First-principles data

GGA-PBEsol predicts that a neutral Sr vacancy (next to 3 Ba and 9 Sr) in BaSr4 (space group R-3m) (35-atom cell) has a DOS within ~0.4 eV of EF of 1.436 states/eV per atom.
LAK gives CoP (space group Pnma) a DOS within ~0.4 eV of EF of 0.440 states/eV per atom.
GGA-PBEsol gives a neutral carbon vacancy (next to 6 Ta) in C3HfTa2 (space group P-3m1) (24-atom supercell) a DOS within ~0.4 eV of EF of 0.286 states/eV per atom.
GGA-PBE gives ruthenium-site gold in Ru3Ta (space group Pm-3m) (1 of 24 replaced) a DOS within ~0.4 eV of EF of 1.057 states/eV per atom.
revPBE gives a neutral Mo vacancy in KMo2AgC2 (space group P-6m2) (24-atom cell) a DOS within ~0.4 eV of EF of 0.586 states/eV per atom.
GGA-PBEsol gives aluminum-site lead in AlGa2PSb2 (space group P3m1) (1 of 4 replaced) a DOS within ~0.4 eV of EF of 0.130 states/eV per atom.
PW91 predicts that ordered Hf0.5Ti0.5N (space group Pmmn) has a DOS within ~0.4 eV of EF of 0.355 states/eV per atom.
SCAN predicts that sulfur-site nitrogen (next to 3 Nb) in MoNbS4 (space group P-6m2) (+3% equibiaxial strain parallel to (0001), N doping level 25%) has a DOS within ~0.4 eV of EF of 0.112 states/eV per atom.
optB86b-vdW predicts that AuInO2 (space group R-3m) has a DOS within ~0.4 eV of EF of 0.179 states/eV per atom.
PBE+D3(BJ) predicts that Al3Si (space group P63/mmc) has a DOS within ~0.4 eV of EF of 0.435 states/eV per atom.
LDA predicts that BaO6SrTa2 (space group P4/mmm) has a DOS within ~0.4 eV of EF of 0.233 states/eV per atom.
optB88-vdW predicts that sulfur-site arsenic (site 5 of 6) in MoS6TiW (space group P3m1) (16.7% As substitution) has a DOS within ~0.4 eV of EF of 0.523 states/eV per atom.